DFT results

r²SCAN+rVV10 predicts that the NiGe(101)/GdTaO₄(010) interface (remark: this method failed a lab check: work of separation) has an interfacial work of separation of 0.950 J/m².